{"compound": "orthorhombic GeO8SnZr2", "space_group": "Immm, No. 71", "method": "SCAN", "remark": "doubtful: it includes the strain energy of another functional's geometry", "energy of mixing from ZrSnO4 and ZrGeO4 in the Cmmm structure [meV/atom]": 3.908}